Computed values

A nanosheet of CoSnCl6 (#146) (layer count 1) was studied in LDA (remark: doubtful: it includes the strain energy of another functional's geometry), where its formation energy equals -0.95 eV per atom.
Experimentally, Cu (cubic, Fm-3m) has a density of 8.96 g/cm³ (298 K). Within PBE, hcp Cu (P63/mmc) is found to have a lattice constant a of 2.565 Å, a lattice constant c of 4.243 Å, a density of 8.725 g/cm³, a mean distance to the nearest neighbour of 2.565 Å and a shortest distance between two atoms of 2.565 Å.
Neutral H in an interstitial position (H_i) in delta3-molybdenum mononitride (32-site supercell, μ_N at the N-rich limit) was studied in PET-MAD-S 1.6 (machine-learned potential), where its formation energy equals 2.08 eV.
Ni substituting for Co in fluorite-type CoSi2 (Fm-3m) (1 in 8) was studied in PBEsol, where its density of states within about 0.4 eV of the Fermi level equals 0.310 states/eV per atom.
A (001)-oriented surface of KFeCl3 (#62) (7.1 Å thick) was studied in MACE-MPA-0 (machine-learned potential), where its surface energy equals 0.23 J/m².
Within optB88-vdW, ordered WSe1.25Te0.75 (#156) is found to have a formation energy of -0.29 eV per atom.
Within PBEsol, the (010) surface of Ga5P2As2Sb (Cm) (6.0 Å film) is found to have a mean distance to the nearest neighbour of 2.395 Å, a distance between the film's outermost nuclei of 4.840 Å and a shortest distance between two atoms of 2.317 Å.
A (11-20)-oriented surface of Cd2AsBr (#156) (9.0 Å thick) was studied in PET-MAD-S 1.6 (machine-learned potential), where its surface energy equals 0.22 J/m².
Within PBEsol, ScInO3 (#161) is found to have a calculated band gap of 2.87 eV.
Within PBE, the (100) surface of GaAl4N5 (C2/m) (8.4 Å film) is found to have a work function of 5.16 eV.
Co4NiSi10 (#2) was studied in r2SCAN+rVV10, where its density of states within about 0.4 eV of the Fermi level equals 0.271 states/eV per atom.
As measured, bulk HfO2 (phase not stated) has a smallest direct gap of 5.9 eV. A (100)-oriented surface of hafnium oxide (HfO2) (#137) (7.1 Å thick) was studied in r2SCAN, where its calculated smallest direct gap equals 4.409 eV.
Within MACE-MPA-0 (machine-learned potential), a (11-20)-oriented surface of CsInO2 (#194) (3.4 Å thick) is found to have a surface energy of 0.12 J/m².
Se substituting for S (Se_S) (site 2 of 3) in Li2CdSnS4 (#31) (site fraction 1/16) was studied in PBEsol+D3 (remark: doubtful: it includes the strain energy of another functional's geometry), where its substitution energy equals 0.44 eV.
Ge3As4 (#159) was studied in HSE06, where its calculated widest gap near the Fermi level equals 0.232 eV and its calculated gap between filled and empty levels equals 0.232 eV.
A (100)-oriented surface of ordered InP0.4As0.4Sb0.2 (#44) (8.7 Å thick) was studied in PBE, where its surface energy equals 0.44 J/m².
A (010)-oriented surface of TiVO4 (#31) (3.7 Å thick) was studied in PBE, where its magnetic moment equals 0.15 μB per atom.
Te substituting for Se (Te_Se) in HfSn2S5Se (#156) (site fraction 1/4) was studied in r2SCAN+D3(BJ), where its lattice constant a equals 3.690 Å, its lattice constant c equals 18.08 Å, its mean distance from the doped site to its 3 nearest neighbours equals 2.839 Å and its change in volume per atom equals 1.329 %.
Within LDA, a sheet of CaHBr (P4/nmm) (3 layers) is found to have a cleavage energy of 0.21 J/m².
BaSrCa4F12 (#12) was studied in LDA, where its volume equals 14.0 Å³ per atom.
Within revPBE, the (11-20) surface of CaGaGeH (P3m1) (10.4 Å film) is found to have a calculated smallest direct gap of 0.752 eV.
A neutral Ge vacancy (V_Ge) in beta-molybdenum digermanide (#139) (periodic cell with 27 atoms) was studied in PBEsol, where its density of states within about 0.4 eV of the Fermi level equals 0.438 states/eV per atom.
Ti4SiPd (#187) was studied in PW91, where its density of states within about 0.2 eV of the Fermi level equals 0.935 states/eV per atom.
Within MACE-MPA-0 (machine-learned potential), a (001)-oriented surface of Li2CrO3 (#15) (4.7 Å thick) is found to have a surface energy of 0.98 J/m².
Within MS2, a neutral single vacancy (V_Ge) (site 1 of 2) in 4H-germanium (relative to the pure elements, supercell of 32 atoms) (remark: doubtful: it includes the strain energy of another functional's geometry) is found to have a formation energy of 2.85 eV.
Within PBEsol, a (100)-oriented surface of MnCoAs (#25) (8.8 Å thick) is found to have a mean distance to the nearest neighbour of 2.341 Å, a distance between the film's outermost nuclei of 7.415 Å and a shortest distance between two atoms of 2.252 Å.
Measurements on Ru (hexagonal close packed, P63/mmc) find a work function of 4.71 eV. Within LDA, a (11-20)-oriented surface of ruthenium (Ru) (9.5 Å thick) is found to have a work function of 4.83 eV.
Within PBEsol, SrYTiB2O7 (#146) is found to have a magnetic moment of 0.08 μB per atom.
As measured, PtSi (Pnma) has a work function of 5.4 eV (300 K). Within PBE, a (100)-oriented surface of MnP-type platinum silicide (11.2 Å thick) is found to have a work function of 5.04 eV.
Ti substituting for Y in YAlO3 (R32) (25% Ti) was studied in r2SCAN, where its lattice constant a equals 5.254 Å, its lattice constant c equals 13.59 Å, its mean distance from the doped site to its 6 nearest neighbours equals 2.090 Å and its change in volume per atom equals -4.643 %.
Within PBEsol, a (100)-oriented surface of NiCu2 (#71) (5.0 Å thick) is found to have a density of states within about 0.2 eV of the Fermi level of 1.147 states/eV per atom.
A neutral Ni vacancy (V_Ni) (next to 3 Lu, 4 Sb and 1 Sc) in LuScNi2Sb2 (#160) (periodic cell with 24 atoms) was studied in r2SCAN, where its mean outward shift of the defect site's first shell of neighbours equals -0.037 Å and its largest shift of a host atom equals 0.141 Å.